DFT results

TiHf2CN2 (P3m1), V(Ti)^0 defect, periodic cell with 24 atoms
functional: DFT-PBEsol
density of states N(E) averaged over approximately EF ± 0.4 eV: 0.166 states/eV per atom

Na2H (P-3m1), V(H)^0 defect, supercell of 27 atoms, under hydrogen-rich conditions
functional: optB88-vdW
remark: doubtful: it includes the strain energy of another functional's geometry
ΔEf: 0.54 eV

Co3Ni4Cu (P3m1)
functional: DFT-PBEsol
density of states N(E) averaged over approximately EF ± 0.4 eV: 1.131 states/eV per atom
degree of spin polarisation around EF: -66.65 %
maximum spin magnetic moment on a single atom: 1.684 μ_B

InAl7P2As2Sb4 (Cm)
functional: PET-OMat-S+D3(BJ) (machine-learned potential)
Voigt–Reuss–Hill shear modulus: 31.99 GPa
Hill-averaged Young's modulus: 82.11 GPa
frequency of the highest optical mode at Γ in the computed cell: 403.8 cm^-1
ΔH_mix relative to In4PAsSb2 (Pm) and Al4PAsSb2 (Pm): 11.32 meV per atom